With r²SCAN, we obtain for ordered InP0.5As0.25Sb0.25 (#156) (remark: without LO-TO splitting) a highest zone-center phonon frequency of 320 cm⁻¹.

Calculations on Mg4ZnS4Te (I-4) with HSE yield a formation energy of -1.31 eV per atom.

Calculations on ordered In0.5Al0.5SbP1.5As0.5 (#38) with GGA-PBEsol yield a density of 4.882 g/cm³, a mean distance to the nearest neighbour of 2.524 Å, a lattice constant a of 3.877 Å, a lattice constant b of 8.677 Å, a lattice constant c of 11.19 Å and a mean distance from In to its 4 nearest neighbours of 2.640 Å.

With r²SCAN, we obtain for lithium zirconium rhodium germanide (LiZrRhGe) (#216) a mean lattice thermal conductivity at 300 K of 16.84 W/(m K) and a mean lattice thermal conductivity at 300 K with a single isotope of each element of 18.34 W/(m K).

With r²SCAN, we obtain for intermetallic KIn2 (#74) a lattice constant a of 5.085 Å, a lattice constant b of 8.659 Å, a lattice constant c of 8.699 Å, a density of 4.660 g/cm³ and a mean distance to the nearest neighbour of 3.185 Å.

Calculations on In2AlGaS4 (Cm) (-0.5% biaxial strain in the (010) plane) with PET-OMat-S (machine-learned potential) yield a volume of 24.7 Å³ per atom.

Calculations on intermetallic Sc3RhGa2 (#123) with GGA-PBEsol yield a lowest optical phonon at the zone centre (negative if imaginary) of 100.4 cm⁻¹, an electron-phonon coupling constant λ of 0.348 and an electrons' mean free path at 300 K of 5.942 nm.

With GGA-PBEsol, we obtain for BaZrN2 (I-42d) a bulk modulus of 85 GPa.

Calculations on intermetallic In3BiPt (#8) with HSE yield a density of states within about 0.4 eV of the Fermi level of 0.376 states/eV per atom.

Calculations on lead tin arsenide (PbSnAs2) (#122) with r²SCAN (remark: doubtful: it relaxed to a cell whose proportions differ from the given one's by over 8%) yield a formation energy of 0.03 eV per atom.

Calculations on Zn3Be2SSe4 (#160) (under 6 GPa) with r²SCAN yield a static dielectric constant of 8.0.

With GGA-PBEsol, we obtain for ScZr3 (P-6m2) a resistivity times mean free path, ρλ (mean over directions) of 18.32 10⁻¹⁶ Ω m², a resistivity times mean free path, ρλ (in the basal plane) of 16.11 10⁻¹⁶ Ω m², a resistivity times mean free path, ρλ (along c) of 25.24 10⁻¹⁶ Ω m², a Poisson's ratio (Hill average) of 0.293, a longitudinal speed of sound in a polycrystal of 4.939 km/s and a transverse speed of sound in a polycrystal of 2.674 km/s.

With r²SCAN, we obtain for Ti4AsN2S (#187) a resistivity at 300 K of 23.8 μΩ cm.

With HSE, we obtain for ordered Mg0.25Hg0.5Zn0.25Te (#115) (same cell size and shape as CdHg2ZnTe4) (remark: without LO-TO splitting) a highest zone-center phonon frequency of 268 cm⁻¹.

With HSEsol+SOC, we obtain for rubidium scandium indium bromide (Rb2ScInBr6) (#146) (same cell size and shape as K2ScInBr6) a calculated band gap of 3.02 eV.

Calculations on Ga2InSbN4 (#160) with HSE yield a formation energy of 0.17 eV per atom.

Calculations on bismuth gallium fluoride (BiGaF6) (#148) ((11-20) biaxial strain, ε = -0.5%) with PBE0+SOC yield a lowest optical phonon at the zone centre (negative if imaginary) of 80.10 cm⁻¹.

Calculations on titanium hafnium carbide (Ti2Hf5C7) (#160) with PET-OMat-S+D3(BJ) (machine-learned potential) yield an elastic constant C44 of 63.49 GPa, a Poisson's ratio (Hill average) of 0.389, a longitudinal speed of sound in a polycrystal of 4.815 km/s, a transverse speed of sound in a polycrystal of 2.050 km/s and an elastic Debye temperature of 281.6 K.

With GGA-PBEsol, we obtain for intermetallic BaAuGa3 (#107) a lowest optical phonon at the zone centre (negative if imaginary) of 67.23 cm⁻¹, a resistivity from phonons at 300 K (in the basal plane) of 18.67 μΩ cm, a resistivity from phonons at 300 K (along c) of 30.59 μΩ cm, an electron-phonon coupling constant λ of 0.511 and an electrons' mean free path at 300 K of 7.130 nm.

With r²SCAN, we obtain for intermetallic HfNbZn6 (#123) a resistivity from phonons at 300 K (in the basal plane) of 25.43 μΩ cm, a resistivity from phonons at 300 K (along c) of 32.07 μΩ cm, an electron-phonon coupling constant λ of 0.390 and an electrons' mean free path at 300 K of 6.293 nm.

With HSE06+D3(BJ), we obtain for MoTiS3Te (#156) (under 4 GPa) a calculated band gap of 0.00 eV.

With rev-vdW-DF2, we obtain for SiTe (#194) a volume of 25.1 Å³ per atom.

Calculations on BiPb2Ba4AsSb2 (#6) (same cell size and shape as Ba4Hg2BiAsSb2) with HSE yield a calculated band gap of 0.00 eV.

Calculations on ordered HgS0.75Te0.25 (#31) with PET-MAD-S 1.6 (machine-learned potential) yield a formation energy of -0.21 eV per atom.